First-principles data

Calculations on Fm-3m Cu(100) on Pmc21 InGaN2(100) [wurtzite (11-20)] with r²SCAN+rVV10 (remark: this method failed a lab check: work of separation) yield a separation work of 2.07 J/m^2.